According to DFT-LDA, AsSe3S2F (P1) (remark: doubtful: it includes the strain energy of another functional's geometry) has an energy of mixing from AsS5F and AsSe5F in the P1 structure of 15.42 meV/atom.